Computed values

Task: estimate the r2SCAN ΔSCF result for the N$_{\mathrm{S}}$–Nb$_{\mathrm{W}}$ complex in 2H-WS$_2$ (2H polytype, at the measured lattice, charge 0, atom: W with 1 N at 2.00 Å and 5 S at 2.40 to 2.43 Å, 2.0 Å from the defect) (remark: such values missed their lab check, which had only other elements).
Answer: W 4f core-level shift relative to the perfect crystal -0.15 eV, W 4f BE shift due to initial-state effects, relative to the perfect lattice -0.13 eV and final-state term of the W 4f CLS (referenced to the defect-free bulk) -0.02 eV

Task: estimate the PBEsol ΔSCF on HSE06+D3(BJ) geometries result for a W atom (bonded to 1 H at 1.86 Å and 5 Se at 2.50 to 2.53 Å; bonded to the added H; 3.1 Å into the monolayer WSe2 from the other interface) at a Se vacancy with added 2 H (charge -1; spin moment 1 μB; 2.0 Å into the monolayer WSe2 from the interface) in a stack of non-crystalline HfO$_2$ on top of a single WSe$_2$ monolayer (remark: atoms' shifts narrowly missed their lab check; one small model of the interface; the mean of any spin-split line).
Answer: ΔBE W 4f vs. the mean reference line in pristine monolayer WSe$_2$ -0.47 eV